First-principles data

Within r2SCAN, CuCr₄SnSe₈ (F-43m) is found to have an abs(m_spin) on Cr (SOC) of 2.98 μB and a net spin magnetic moment including spin–orbit interaction of 12.03 μB per formula unit.
Within r²SCAN+rVV10 shifted to the HSE06 gap, C₁₀H₈Cl₂N₈Zn (Cc) is found to have a threshold energy for direct absorption of 1 per micrometer of 4.58 eV, a calculated onset energy in excess of the band gap E_g of 0.09 eV, a threshold energy for direct absorption of 10 per micrometer of 4.62 eV, an α_dir(589 nm) of 0.00 per μm and a theoretical maximum power conversion efficiency of a 0.5 μm thick solar cell from direct absorption of 0.0 %.
Within r²SCAN+rVV10, Ba₂RhZn (R3m) is found to have a mean Ba Bader volume of 45.0 Å^3, a mean Rh Bader volume of 30.3 Å^3 and a mean Zn Bader volume of 20.7 Å^3.
Within r2SCAN, Sr₄AgZn₂ (I4/mmm) is found to have a plasma energy of 3.33 eV, a root-mean-square Fermi velocity of 4.82 ×10⁵ m/s, a ρ_0λ product of 23.3 ×10⁻¹⁶ Ω m², a minimum plasma energy ħω_p of 3.24 eV, a ħω_p (max) of 3.50 eV and a resistivity–mean free path product along the best axis of 22.9 ×10⁻¹⁶ Ω m².
Within r²SCAN+rVV10, BaRh₄Sb₁₂ (Im-3) is found to have a bare conduction-electron plasma energy E_p of 2.02 eV, an energy of the lowest plasmon mode of 14.79 eV, a solar absorptivity of the opaque material of 50 %, a visible light transmittance of a 10 nm film of 15 % and a mean imaginary part of the interband dielectric function from 800 to 2500 nm of 13.
Ir₂InB (Imm2) was studied in r2SCAN, where its mean imaginary part of the interband dielectric function from 800 to 2500 nm equals 22.
BaSn₂ (Fd-3m) was studied in r2SCAN, where its formation enthalpy equals -0.56 eV per atom.
Within r2SCAN, CaIr12B6 (R-3m) is found to have an interband imaginary permittivity ε″ at 3 eV of 18 and an interband imaginary permittivity ε″ at 5 eV of 9.1.